formula & system & theory & remark & initial-state contribution to the O 1s binding energy shift from the average over O atoms in the defect-free film [eV] & initial-state O 1s core-level shift (CLS) from the same atom's binding energy in the pristine structure [eV] \\
\hline
amorphous InGaZnO4 of low density (5.24 g/cm³) & O atom (bonded to 2 In and 1 Zn; 3.15 Å from the defect) at interstitial H (charge -1; as H on metal; nearest metals In at 1.9 Å, In at 2.1 Å, Ga at 3.1 Å, Zn at 3.3 Å and Zn at 3.5 Å) & DFT (r2SCAN) & not checked against measurements; a learned potential made the glass; usually not the lowest form at this charge; without the cell's charged background, about 0.2 eV higher per unit of positive charge; with the core hole its sign may differ & -0.14 & -0.35 \\